Computed values

| Crystal | Space group | Functional | Result |
|---|---|---|---|
| MgNi5Sn | P4/mmm | rVV10 | minimum optical phonon frequency ω_min at the Γ point (imaginary modes negative) 95.96 1/cm |
| LiNbIrAl | F-43m | r2SCAN meta-GGA | length of lattice vector a 6.139 Å; theoretical density 9.158 g cm⁻³; average nearest-neighbor distance 2.658 Å |